DFT results

[N12-SX] Cs3AgH4 (space group Imm2) (remark: doubtful): mean electron mass = 0.83 m_e
[MGGAC] cubic double perovskite Ba2BiTaO6: mean electron mass = 0.87 m_e
[HSE06] CuFeBr2I2 (space group P1), (010) plane strained biaxially by +2% (remark: doubtful): mean electron mass = 8.12 m_e
[HSE06] cadmium aluminate (CdAl2O4) (space group Imma): mean electron mass = 0.32 m_e
[PBEsol] Cd3Zn2Se3TeS (space group Cm): mean electron mass = 0.07 m_e
[PBEsol] Rb3SeO4F (space group I4/mcm): mean electron mass = 0.57 m_e
[rVV10] C10H10Fe (space group P21/c), at 2 GPa: mean electron mass = 3.35 m_e
[HSE06] Cs2GeClBr3 (space group Immm), (001) plane strained biaxially by -2%: mean electron mass = 0.18 m_e
[PBEsol] K4Li2AlGaP4 (space group I222), at 2 GPa: mean electron mass = 0.72 m_e
[rVV10] powellite (calcium molybdate): mean electron mass = 2.66 m_e
[r2SCAN+rVV10] wurtzite magnesium telluride, +5.4% [1-100]/[11-20] shear strain: mean electron mass = 0.19 m_e
[LDA] CaMg5As4 (space group P-3m1), (0001) plane strained biaxially by +2% (remark: doubtful: the k-points may have missed a band edge, or a crossing of bands): mean electron mass = 0.39 m_e
[PBEsol] Pb3SnTe4 (space group C2/m), (001) plane strained biaxially by +1%: mean electron mass = 0.12 m_e
[PBEsol] GaAl3N4 (space group P-43m): mean electron mass = 0.45 m_e
[LDA] C2H8N2 (space group P21/c): mean electron mass = 0.67 m_e
[HSE06+D3] C4H6N2Se3 (space group P21/c), at the lattice parameters of C4H6N2S3: mean electron mass = 1.92 m_e
[rVV10] C28H12F4N4O2S2 (space group P-1), at 4 GPa (remark: doubtful: the gap is so narrow that the bands may be inverted): mean electron mass = 1.28 m_e
[LAK] Ag2CO3 (space group P21/m), +0.75% uniaxial strain along [100]: mean electron mass = 0.66 m_e
[HSE06] CaPtO3 (space group P6322) (remark: doubtful): mean electron mass = 1.60 m_e
[AM05] Cu2MnTiS4 (space group Fmm2): mean electron mass = 0.77 m_e
[r2SCAN+D3(BJ)] C5H5Cl3Ti (space group P21/m), at 0.5 GPa (remark: doubtful): mean electron mass = 4.25 m_e
[PBEsol] InSeF (space group C2/m): mean electron mass = 0.22 m_e
[HISS] C11H17NSe3 (space group P1): mean electron mass = 3.32 m_e
[HSE06] Ca2Ti2SnO8 (space group C2/m) (remark: doubtful): mean electron mass = 1.96 m_e
[optB88-vdW] Zr3TiO8 (space group I-42m) (remark: doubtful): mean electron mass = 2.76 m_e
[PBEsol+D3(BJ)] dibarium trisilicate (Ba2Si3O8) (space group P21), (001) plane strained biaxially by -0.75%: mean electron mass = 0.44 m_e
[HLE16] AlIn5P6 (space group P31m): mean electron mass = 0.13 m_e
[PBEsol] Fr2TeCl6 (space group Fm-3m): mean electron mass = 0.65 m_e
[LDA] Al5As4Sb (space group I-4) (remark: doubtful): mean electron mass = 0.32 m_e
[LDA] HfSn2S6, 2D sheet, ε_biax = +4.8% in plane: mean electron mass = 0.82 m_e
[PBEsol] Na2AgTlF6 (space group R3), -3% biaxial (11-20) strain at constant perpendicular cell length: mean electron mass = 0.56 m_e
[GAM] C2Cl3N (space group P21/c), at 1.5 GPa: mean electron mass = 1.58 m_e